Computed values

At the r²SCAN level, cubic LaCe₃Ni₄Bi₄ in P4̄3m (remark: doubtful: it includes the strain energy of another functional's geometry) shows an energy of formation of -0.67 eV/atom.

At the r²SCAN level, a triclinic La₃AuS₆(110) slab in P1̄ (3.6 Å film) shows a theoretical smallest direct gap of 1.255 eV.

According to GGA-PBEsol, a tetragonal ScAlN₂(101) slab in P4/nmm (11.5 Å film) has a theoretical smallest direct gap of 0.238 eV.

At the HSE06+BSE level, the (010) surface of CdZnO2 in Cmc21 (6.3 Å film) shows a binding energy of the lowest direct exciton of 0.617 eV and an energy of the lowest bright exciton of 1.030 eV.

At the r²SCAN level, CaLaBi6 in P4/mmm shows a density of states within about 0.4 eV of the Fermi level of 0.545 states/eV per atom.

At the HISS level, the neutral point defect Oᵢ in rhombohedral BaNiSe₂O₈ in R3̄ (36-atom cell) shows a theoretical widest gap near the Fermi level of 5.494 eV, a theoretical gap between filled and empty levels of 5.494 eV, a net spin moment of the cell of 6 μB and a largest spin moment on one atom of 1.801 μB.

According to HISS, monoclinic HfPtSe₃Te in Cm (remark: doubtful) has a theoretical smallest direct gap of 0.737 eV.

At the HSE level, monoclinic Sr₈TeSe₅ in C2/m (remark: doubtful: it includes the strain energy of another functional's geometry) shows an energy of mixing from Sr4Te3 and Sr4Se3 in the R-3m structure of 10.69 meV/atom.

At the HSE level, monoclinic Hg₃Zn₅Te₈ in Cm shows a theoretical widest gap near the Fermi level of 1.123 eV and a theoretical gap between filled and empty levels of 1.123 eV.

At the r²SCAN level, orthorhombic MgTi₂O₄ in Cmcm shows a density of 4.478 g/cm³, a mean distance to the nearest neighbour of 2.026 Å, a lattice constant a of 2.879 Å, a lattice constant b of 9.563 Å, a lattice constant c of 9.915 Å and a mean distance from Mg to its 6 nearest neighbours of 2.154 Å. As measured, MgTi2O4 (spinel, Fd-3m) has a density of 4.05 g/cm³ (pycnometry).

According to HSE, a tetragonal Y₂ScGe₂(100) slab in P4/mbm (14.5 Å film) has a density of states within about 0.2 eV of the Fermi level of 0.505 states/eV per atom.

At the r²SCAN level, the neutral point defect Mg_Ru in cubic MgTaRu₂ in Fm3̄m (32-atom cell, from the pure elements) shows a defect formation energy of 1.06 eV.